First-principles data

GLLB-SC predicts that ordered CdSe0.5Te0.5 (#31) (+6.75% shear strain between [001] and [100]) has a calculated minimum direct band gap of 0.929 eV.